First-principles data

We ran LDA on Hf4S4Te3Se (P1) (remark: doubtful: it includes the strain energy of another functional's geometry) and found that its energy of mixing from HfSSe and HfSTe in the C2/m structure is 4.410 meV/atom.